SeO2 (Pmc2_1), at a pressure of 4 GPa by HSE06+D3 → computed E_gap 5.34 eV
ZnInGaSe3Te (P1) by HSE → computed E_gap 1.96 eV